Calculated properties

## lithium cobalt iron oxide LiCo2FeO4 (I-42m, tetragonal)
DFT-r2SCAN results
total magnetic moment per atom: 0.12 μB per atom

## Ru-Cu-Be compound RuCuBe2 (Fm-3m, cubic)
DFT-r2SCAN results
total magnetic moment per atom: 0.00 μB per atom

## sodium lithium gallium sulfide NaLiGa2S4 (I-4, tetragonal)
r²SCAN+rVV10 results
total magnetic moment per atom: 0.00 μB per atom

## ThBi (Fm-3m)
r²SCAN+rVV10 results
total magnetic moment per atom: 0.00 μB per atom

## rhodium vanadium oxide RhVO4 (I41md, tetragonal)
DFT-r2SCAN results
total magnetic moment per atom: 0.00 μB per atom

## L12 InAg3
DFT-r2SCAN results
total magnetic moment per atom: 0.00 μB per atom

## HgSiO2 (Fd-3m, cubic)
DFT-r2SCAN results
total magnetic moment per atom: 0.00 μB per atom

## Pb4O3I2 (C222)
r²SCAN+rVV10 results
total magnetic moment per atom: 0.00 μB per atom

## VLi5OF5 (P4/mmm, tetragonal)
DFT-HSE06 results
total magnetic moment per atom: 0.00 μB per atom

## zirconium titanium arsenide ZrTiAs (I4/mmm, tetragonal)
DFT-r2SCAN results
total magnetic moment per atom: 0.00 μB per atom

## thorium copper silicide Th2CuSi3 (P-6m2, hexagonal)
DFT-PBEsol results
total magnetic moment per atom: 0.00 μB per atom

## orthorhombic PdS2
r²SCAN+rVV10 results
total magnetic moment per atom: 0.00 μB per atom